{"compound": "monoclinic W3NbS4Se4", "space_group": "Pm", "method": "PBE", "remark": "doubtful: it includes the strain energy of another functional's geometry", "formation energy [eV atom⁻¹]": -0.75}
{"compound": "PtSe2", "system": "2D slab", "method": "HSE06", "computed minimum direct energy gap [eV]": 2.095}
{"compound": "monoclinic Hf3Si3N8", "space_group": "C2", "method": "r2SCAN", "electron effective mass [m_0]": 0.69}
{"compound": "rhombohedral Ge2ZrTiO6", "space_group": "R3m", "system": "uniaxial [0001] strain of -2.4%", "method": "optB88-vdW", "average volume per atom [Å^3/atom]": 13.3}
{"compound": "Fe2Si", "space_group": "P63/mmc", "method": "revPBE", "computed bandgap [eV]": 0.00}
{"compound": "MnCd", "space_group": "Pm-3m", "method": "MACE-MPA-0 (machine-learned potential)", "remark": "not the ground state; without LO-TO splitting", "highest optical phonon frequency at Γ [cm⁻¹]": 171}
{"compound": "TaNbP2", "space_group": "Pmm2", "system": "-3% biaxial strain in the (001) plane, other dimensions held", "method": "PBEsol", "computed bandgap [eV]": 0.00}
{"compound": "monoclinic Ge5Si11", "space_group": "Pm", "system": "biaxially strained by -1% in the (001) plane", "method": "Tersoff (force field)", "energy difference ΔE with respect to the unstrained lattice [meV per atom]": 2.728, "mean in-plane stress σ_∥ (positive = tensile) [GPa]": -2.122}
{"compound": "rhombohedral TaTiC2", "space_group": "R-3m", "system": "biaxially strained by +1% in the (0001) plane", "method": "SevenNet-0 (machine-learned potential)", "average volume per atom [Å^3/atom]": 10.8}
{"compound": "hexagonal MoWS2Te2", "space_group": "P-6m2", "system": "shear strain of +1.5% between the [11-20] and [0001] directions", "method": "MACE-MPA-0+D3(BJ) (machine-learned potential)", "remark": "without LO-TO splitting", "highest optical phonon frequency at Γ [cm⁻¹]": 404}
{"compound": "tetragonal MoMgPb2O6", "space_group": "I4/m", "system": "biaxially strained by -1% in the (001) plane", "method": "HSE06@PBE", "computed minimum direct energy gap [eV]": 3.576}
{"compound": "tetragonal ZrPbSr2O6", "space_group": "P4/mmm", "method": "MACE-MPA-0 (machine-learned potential)", "lowest zone-centre optic mode frequency (negative when imaginary) [cm⁻¹]": -92.96}